Task: estimate the rev-vdW-DF2 result for B$_{8}$N$_{7}$Sb (space group Fmm2, #42).
Answer: average volume per atom 10.5 Å^3/atom